Calculated properties

Formula; Symmetry; Theory; V/N [Å³ per atom]
Al2Ga6Te3Se3S2; Pm, monoclinic; r²SCAN+D3(BJ); 26.0